First-principles data

crystal & system & theory & remark & thermochemical onset at 0 K [eV] \\
\hline
the gas-phase dissociative electron attachment e⁻ + Si2H5 → SiH2 + SiH3⁻ & - & r2SCAN-D4//ωB97X-D3(BJ) & not checked against measurements & 1.37 \\
the gas-phase dissociative ionization e⁻ + Me2NNH2 → (CH3)2NNH⁺ + H + 2 e⁻ & parent molecule: 1,1-dimethylhydrazine & r2SCAN-D4//ωB97X-D3(BJ) & - & 9.80 \\
the gas-phase dissociative electron attachment e⁻ + InHI → InH + I⁻ & - & CCSD(T)//ωB97X-D3(BJ) & not checked against measurements & -1.44 \\
free-electron attachment to gas-phase Ir(O$_{2}$CH) producing the atomic iridium anion and neutral O$_{2}$CH & - & ωB97M-V//ωB97X-D3(BJ) & not checked against measurements; a ground state's spin is unsure & 1.92 \\
ZrH$_{2}$F⁺ formation from gas-phase ZrH$_{2}$F$_{2}$ (e⁻ + ZrH$_{2}$F$_{2}$ → ZrH$_{2}$F⁺ + F + 2e⁻) & - & ωB97M-V//ωB97X-D3(BJ) & not checked against measurements & 14.41 \\
fragmentation of a free PbH molecule into the Pb⁻ anion and atomic hydrogen upon electron capture & - & CCSD(T)//ωB97X-D3(BJ) & not checked against measurements & 1.40 \\
gas-phase ion-pair dissociation e⁻ + GeCl$_{2}$(OH) → GeCl(OH)⁺ + Cl⁻ + e⁻ & - & B2GP-PLYP-D3(BJ)//ωB97X-D3(BJ) & not checked against measurements & 8.24 \\
the gas-phase dissociative electron attachment e⁻ + Ge(NMe2)2 → Ge(NMe2) + NMe2⁻ & - & PBE0-D3(BJ)//ωB97X-D3(BJ) & not checked against measurements & 2.37 \\
gas-phase dissociative electron attachment e⁻ + ZnEt(NH2) → Zn(NH2)⁻ + C2H5 & - & r2SCAN-D4//ωB97X-D3(BJ) & not checked against measurements & 1.61 \\
F-loss channel giving CHFC⁻ in DEA to gaseous CHF=CF & parent molecule: 1,2-difluorovinyl radical & ωB97M-V//ωB97X-D3(BJ) & not checked against measurements & 2.58 \\
gas-phase dissociative ionization e⁻ + Rh(acac)(C2H4) → Rh(C2H4)⁺ + acac + 2 e⁻ & acac: acetylacetonato & PBE0-D3(BJ)//ωB97X-D3(BJ) & not checked against measurements & 10.46 \\
gas-phase dissociative electron attachment e⁻ + IrCp(CO)(PMe3) → IrCp(PMe3)⁻ + CO & - & B2GP-PLYP-D3(BJ)//ωB97X-D3(BJ) & not checked against measurements & 2.55 \\
the gas-phase dissociative electron attachment e⁻ + HNiPr2 → (CH3)2CHNHCH(CH2)CH3 + H⁻ & parent molecule: diisopropylamine & ωB97M-V//ωB97X-D3(BJ) & not checked against measurements & 3.55 \\
OCH$_{3}$⁻ + O dissociation channel of electron attachment to an isolated CH$_{3}$OO molecule & parent molecule: methylperoxyl radical & r2SCAN-D4//ωB97X-D3(BJ) & not checked against measurements & 1.28 \\
gas-phase dissociative ionization e⁻ + MoO2Et → MoO2 + C2H5⁺ + 2 e⁻ & - & r2SCAN-D4//ωB97X-D3(BJ) & not checked against measurements & 11.28 \\
gas-phase dissociative electron attachment e⁻ + SiI(OMe)3 → SiI(OMe)2⁻ + OCH3 & - & B2GP-PLYP-D3(BJ)//ωB97X-D3(BJ) & not checked against measurements & 2.81 \\